Calculated properties

[rev-vdW-DF2] RuO4 adsorbate on the aluminum-terminated (100) face of RuAl already covered by 14.9 additional aluminum atoms per square nanometer, lateral cell area: 1.07 nm² (remark: the surface itself rearranges; an adsorbed state may be short-lived; it may split as it lands; the layer is metastable): shortest bond from adsorbate Ru to surface Al = 2.28 Å, shortest bond from adsorbate O to surface Al = 1.79 Å, longest Ru-O bond length within the adsorbate = 2.24 Å